HSE06 on r2SCAN geometries gives an In atom (bonded to 5 O; 2.96 Å from the defect) at interstitial H (charge +1; as a hydroxyl; nearest metals In at 2.5 Å, In at 2.6 Å, In at 2.6 Å, In at 3.0 Å and In at 3.4 Å) in amorphous In2O3 (remark: such values missed their lab check, which had only other elements; a learned potential made the glass) a quadrupole coupling C_Q of ¹¹⁵In of -188 MHz.